{"formula": "amorphous InGaZnO4 (cooled at 3 K/ps)", "case": "metal with a share of the trapped electrons at interstitial H (charge -1; with two electrons trapped on metals)", "xc": "r2SCAN ΔSCF", "remark": "not checked against measurements; a learned potential made the glass; without the cell's charged background, about 0.2 eV higher per unit of positive charge; some sites may ionize in a larger cell; some sites aren't minima in HSE06; most sites include a lasting rearrangement of the glass; most sites are probably less stable than at charge +1", "In 3d core-level shift (CLS) averaged over 28 In sites and referenced to the mean In binding energy in the defect-free film [eV]": -0.47, "min. ΔBE(In 3d) (28 In sites, vs. mean In BE of the defect-free film) [eV]": -1.22, "XPS binding-energy shift of In 3d from the indium average in the defect-free film (highest value among 28 sites where the probed atom is In) [eV]": -0.05, "average In 3d chemical shift for indium bonded to 3 O (6 sites, relative to the mean indium binding energy in the defect-free film) [eV]": -0.50, "average In 3d chemical shift for indium bonded to 4 O (16 sites, relative to the mean indium binding energy in the defect-free film) [eV]": -0.42, "average In 3d chemical shift for indium bonded to 5 O (6 sites, relative to the mean indium binding energy in the defect-free film) [eV]": -0.57}